Computed values

- pair of neutral Be and Ti atoms in vacuum, lowest state found, E(AB) − E(A) − E(B): scalar-relativistic MP2 (remark: not checked against measurements) pair interaction energy at an interatomic distance of 1.3 Å 5.591 eV, pair interaction energy at an interatomic distance of 1.4 Å 3.984 eV, pair interaction energy at an interatomic distance of 1.5 Å 2.847 eV, pair interaction energy at an interatomic distance of 1.6 Å 2.005 eV, pair interaction energy at an interatomic distance of 1.8 Å 1.014 eV, pair interaction energy at an interatomic distance of 2 Å 0.491 eV
- amorphous In-Zn oxide (In:Zn = 1:3), nearest metal to an H on metal at an O vacancy holding one H (charge +1): HSE06 on r²SCAN geometries (remark: such values missed their lab check; a learned potential made the glass; some sites aren't minima in HSE06; some sites include a lasting rearrangement of the glass) average absolute value of e²qQ/h (C_Q) for ⁶⁷Zn at 12 such sites occupied by zinc 18.6 MHz, min abs(C_Q) of ⁶⁷Zn over 12 sites where the atom is Zn 9.7 MHz, maximum magnitude of the ⁶⁷Zn quadrupolar coupling constant C_Q over 12 sites where that atom is Zn 40.7 MHz, site-to-site variation in the absolute ⁶⁷Zn quadrupole coupling constant C_Q (1σ, 12 zinc sites) 8.2 MHz
- CH3I(ads) → CH3(ads) + I(ads) on Si-terminated Mo3Si(110): harmonic transition-state theory on r²SCAN+rVV10//rev-vdW-DF2 (remark: the same calculation in rev-vdW-DF2 missed its lab check on barriers) log10 k_fwd (s⁻¹) at 200 °C 3.9, log10 k_fwd (s⁻¹) at 300 °C 5.4, log10 k_fwd (s⁻¹) at 400 °C 6.5, common logarithm of the rate constant of the back reaction in s⁻¹ per site, at 300 °C and unit coverages -5.6, log10 of the reactive sticking coefficient at 300 °C -3.3
- TMS-functionalized α-cristobalite SiO2(101) with 2.4 O-TMS and 2.4 OH per nm², intact adsorbed acetic acid, adsorbate coverage of 0.61 per nm²: r²SCAN on r²SCAN+rVV10 geometries (remark: one of several forms of this termination; at best metastable, as a reacted form is lower) adsorption-induced vacuum level shift ΔE_vac (relative to the surface without adsorbate) -0.19 eV
- non-crystalline In–Ga–Zn oxide with [In]:[Ga]:[Zn] = 3:2:1, O atom (bonded to 2 In and 1 Ga at 1.82 to 2.12 Å) (the lower in coupling of 2 such), undefected host, quenched structure no. 1: r²SCAN with semicore states (remark: such values missed their lab check; a learned potential made the glass) C_Q(¹⁷O) 5.42 MHz
- NH adsorbed on Ni-terminated δ-Ni2Si(100) (axes b < a < c): rev-vdW-DF2 net adsorbate charge (Bader partitioning of the electron density) -1.10 e, work function change upon adsorption at one adsorbate per 1.05 nm² -0.27 eV, highest adsorbate normal-mode frequency (harmonic approximation) 3416 cm-1
- InCl3 + AlH3 → InHCl2 + AlH2Cl (gas-phase ligand exchange): collision theory for hard spheres 5 Å across (remark: not checked against measurements; no saddle was found, and the real rate may be far lower; the pair may be trapped as a complex) base-10 logarithm of an upper limit to the limiting high-pressure rate constant k_∞ in cm³ molecule⁻¹ s⁻¹ at 100 °C -9.4, base-10 logarithm of an upper limit to the limiting high-pressure rate constant k_∞ in cm³ molecule⁻¹ s⁻¹ at 200 °C -9.3, base-10 logarithm of an upper limit to the limiting high-pressure rate constant k_∞ in cm³ molecule⁻¹ s⁻¹ at 300 °C -9.3, base-10 logarithm of an upper limit to the limiting high-pressure rate constant k_∞ in cm³ molecule⁻¹ s⁻¹ at 400 °C -9.2
- HfZrO4 (space group Cmmm, No. 65), Si_Hf: HSE06 hybrid DFT (remark: this charge state isn't settled) d_min(Si–O), q = -2 1.83 angstrom, Δr(Si) from the lattice site, q = -2 0.43 angstrom